DFT results

amorphous InGaZnO₄ generated with a cooling rate of 270 K/ps, O atom (bonded to 1 In, 1 Ga and 1 Zn at 1.84 to 2.13 Å) (the higher in coupling of 2 such), sample 5, generated by quenching, no defect introduced by r2SCAN (remark: such values missed their lab check; a learned potential made the glass) → ¹⁷O quadrupole coupling constant (C_Q) 5.55 MHz, quadrupolar asymmetry 0.65